Simulation summary

We ran HSE06+D3(BJ) on NbPtMo2S8 (niobium platinum molybdenum sulfide) (P-6m2, #187) and found that its ΔEf is -0.8 eV per atom.
We ran DFT (PBEsol) on SnGa4Sb2Se (I-42m, #121) and found that its ΔEf is -0.2 eV per atom.